DFT results

tetragonal Hf3Si (hafnium silicide) (P42/n), (100) face | r²SCAN+rVV10 | surface formation energy 2.36 J/m^2
alpha-tin, (111) face | r²SCAN+rVV10 | surface formation energy 0.92 J/m^2 [lab value: Sn (I41/amd): mean surface energy = 0.69 J/m²]
triclinic GeTe3Tl3 (P-1), (1-11) face | r²SCAN+rVV10 | surface formation energy 0.33 J/m^2
orthorhombic Sc7Ir2S2 (scandium iridium sulfide) (Imm2), (011) face | r²SCAN | surface formation energy 0.96 J/m^2
Ruddlesden–Popper Ba3O7Sn2, (001) face | r²SCAN+rVV10 | surface formation energy 0.69 J/m^2
BaV4O9 (P2/c), (101) surface | r²SCAN+U | surface formation energy 0.71 J/m^2
rhombohedral Ga2Hf5N3 (gallium hafnium nitride) (R-3m), (01-18) face | r²SCAN | surface formation energy 1.92 J/m^2
tetragonal Zr2Nb2Pt intermetallic (I4/mmm), (001) face | r²SCAN+rVV10 | surface formation energy 2.11 J/m^2
Mg8Al (C2/m), (30-1) surface | r²SCAN+rVV10 | surface formation energy 0.77 J/m^2
Hf2InN (P63/mmc), (20-21) surface | r²SCAN | surface formation energy 1.65 J/m^2
raspite (PWO), (10-2) face | r²SCAN+rVV10 | surface formation energy 0.61 J/m^2
SrCaSi3 (Cmcm), (111) surface | r²SCAN | surface formation energy 0.62 J/m^2
monoclinic ordered Ba3.75Ca0.25OF6 (Cm), (20-3) face | r²SCAN | surface formation energy 0.38 J/m^2
AgCdAlTe3 (Cc), (010) surface | r²SCAN+rVV10 | surface formation energy 0.40 J/m^2
tetragonal CaSb2O6 (calcium metaantimonate) (P42/mnm), (103) face | r²SCAN | surface formation energy 1.10 J/m^2
monoclinic Mg2N8Si5 (P21), (10-1) face | r²SCAN | surface formation energy 1.92 J/m^2